Within HSE06, oxygen vacancy (V_O) close to the interface between amorphous Al₂O₃ and amorphous In₃GaZn₂O₈ (at a depth of 1.4 Å in amorphous Al₂O₃ from interface 2, 3-fold coordinated by Al) (remark: one site in one model; one charge is only metastable; a nearby site is lower; a lower state of another sort isn't counted; includes a wider rearrangement of the stack; not converged with the cell's size; a lower structure may be missing; this method missed its lab check; includes rebonding) is found to have an energy of the vertical +1 → +2 charge transition level measured from the valence band edge of amorphous In₃GaZn₂O₈ of 0.36 eV, an E(q = +2, geometry of q = +1) − E(q = +2, relaxed geometry) of 3.20 eV and a mass-weighted displacement ΔQ between charge states +2 and +1 of 22.8 amu^½ Å.

Within rev-vdW-DF2, cyclo[C(CH2CH3)(Si)CHCHCHCH] adsorbed on Ni/Si-terminated NiSi(010) (axes b < a < c) (remark: this method missed its lab check) is found to have an energy of formation from CH₄(g), SiH₄(g) and H₂(g) of 5.16 eV.

Within PBEsol + Landauer transport, the Σ7 (321)[-111] symmetric tilt grain boundary in rock-salt TiC (remark: the same calculation in r2SCAN missed its lab check on pure metals' clean boundaries) is found to have a resistance–area product (RA) of 17.5 fΩ m², an average reflection probability R of 85.0 % and a G/A (Landauer) of 0.04849 ×10¹⁵ S/m².

Sn(NMe2)4 adsorbed on β-Si3N4(0001) with 6.0 OH and 6.0 NH per nm² (associative (non-dissociative) adsorption at 0.67 nm⁻²) was studied in ωB97M-V//r²SCAN+rVV10 (remark: not checked against measurements; the surface is metastable, as it has a lower form), where its adsorption energy E_ads (negative = exothermic) equals -1.24 eV.

a single Cu adatom on bare AlN(10-10) was studied in PBEsol (remark: the same calculation in r2SCAN+rVV10 missed its lab check on barriers), where its minimum activation energy for surface diffusion by hopping equals 0.479 eV and its adatom migration barrier for hopping in the second most favorable direction equals 1.137 eV.

Within HSE06 (relaxed in HSE06), an O vacancy in amorphous In-Ga-Zn oxide (In:Ga:Zn = 5:1:3) (168-atom sample no. 2, Fermi level at the conduction band minimum, against ½O2) (remark: a learned potential made the glass; not checked against measurements; the highest saddle's energy is only estimated; corrected for the glass's own relaxation) is found to have an E_f + Em (lowest formation energy, long-range migration barrier), q = +2 of 2.71 eV.

Within harmonic transition-state theory on r²SCAN+rVV10//rev-vdW-DF2, the reaction Ru(CF3C(O)CC(CF3)O)* → Ru* + CF3C(O)CC(CF3)O* on Ru(0001) (remark: the same calculation in rev-vdW-DF2 missed its lab check on barriers; the saddle has no imaginary mode on a rigid slab) is found to have a log10(kf/s⁻¹) at 200 °C of 5.7, a log10(kf/s⁻¹) at 300 °C of 7.0, a log10(kf/s⁻¹) at 400 °C of 8.0 and a log10 of the reverse rate constant in s⁻¹ at 300 °C, per site at unit coverages of 8.0.

Within r²SCAN, an H atom (neighbours In at 1.83 Å (which has 4 O), Zn at 2.11 Å (4 O); nearest O at 2.58 and 2.59 Å) at interstitial H (charge -1; as H on metal; nearest metals In at 1.8 Å, Zn at 2.1 Å, In at 2.6 Å, Zn at 2.8 Å and In at 3.0 Å) in non-crystalline In–Ga–Zn oxide with [In]:[Ga]:[Zn] = 4:1:1 (remark: such values missed their lab check, which had only other elements; a learned potential made the glass; usually not the lowest form at this charge) is found to have a ²H quadrupole coupling C_Q (eQV_zz/h) of 0.050 MHz and a ηQ of 0.14.

the reaction Si(CH3)(N(C(CH3)(NCH3))(CH3))* → SiN(C(CH3)(NCH3))(CH3)* + CH3* on Co(0001) was studied in rev-vdW-DF2 (remark: this method missed its lab check), where its forward activation barrier from the adsorbed reactant equals 1.25 eV.

The etch reaction ScF3(s) + 2 HNMe2(g) → ScF(NMe2)2(g) + 2 HF(g) of ScF₃ in its bulk form (Pm-3m) was studied in rev-vdW-DF2//r²SCAN+rVV10 (remark: only r2SCAN+rVV10 has a lab check's verdict), where its ΔE_rxn per atom removed (overall reaction) equals 5.77 eV.

Within CCSD(T)//ωB97X-D3(BJ), electron-impact ion-pair formation from gas-phase ReF₂ giving ReF⁺ and F⁻ (remark: not checked against measurements) is found to have a thermodynamic threshold (T = 0 K) of 10.23 eV.

Within DD-PBE0 on HSE06 geometries, N on O's site in α-quartz GeO2 (P3121) (charge 0, spin 1/2, about C1 symmetry, nucleus: Ge with 3 O at 1.74 to 1.75 Å and 1 N at 1.82 Å, 1.82 Å from the atom with the most spin, mean of 2 alike) is found to have a ⁷³Ge quadrupolar coupling constant of 18.0 MHz and a spin-up minus spin-down electron count in the atom's Voronoi cell of 0.001 electrons.

SiGe (F-43m) with Al on 0.926% of the Si sites (2.2×10²⁰ cm⁻³) (ordered alloy, periodic array of neutral dopants, at the undoped r2SCAN lattice, no spin-orbit coupling) was studied in r²SCAN (remark: the same calculation in HSE06 missed its lab check), where its optical m* (undoped host, RBA, same hole density p) equals 0.288 m_e and its unscreened Drude plasma frequency of the pure host with equivalent rigid-band hole doping equals 1.02 eV.

MoO2Br2 adsorbed on Mo(110) precovered with 14.3 Zn per nm² (1.12 nm² cell) was studied in optB88-vdW//rev-vdW-DF2 (remark: the same calculation in rev-vdW-DF2 missed its lab check on clean surfaces; it may split as it lands), where its ΔΔE_ads vs. clean surface (positive = weaker binding) equals 3.92 eV.

the loss of F from Al(N(CH₃)₂)F* forming Al(N(CH₃)₂)* and F* over Al₃Ti(110) (Al-terminated) was studied in rev-vdW-DF2 (remark: this method missed its lab check), where its forward activation barrier from the adsorbed reactant equals 1.01 eV.

Within RPBE, a Pd atom occupying a Mo lattice site in tetragonal MoSi₂ (remark: not checked against measurements) is found to have a relaxation volume of 2.9 Å3, a slope of the defect formation energy versus biaxial strain in the (001) plane (tensile positive) of -80 meV/% and a strain derivative of the defect formation energy under uniaxial tension along [100] of -30 meV/%.